r2SCAN+rVV10 gives the reaction Si-C + H2S → Si-SH + H-C of one molecule with one Si-C bond in organosilicate glass (SiCOH) with 25% of its bridges as Si-CH2-Si (Si32C16O48H32 model) (unreacted molecule next to one representative bond, d(Si–C) = 1.84 Å, attacked Si bound to 3 O + 1 C, leaving C to 2 H + 2 Si, angles to the bond at C = 110°, 110°, 110°) (remark: the glass is a bond-switching model) an interatomic distance from the attacked Si center to the leaving-group C of 1.84 Å, an interatomic distance from the attacked Si center to the S of the reacting molecule of 5.89 Å, a S(molecule)–H(transferred) distance of 1.34 Å and a distance between the leaving-group carbon and the transferring hydrogen of 4.40 Å.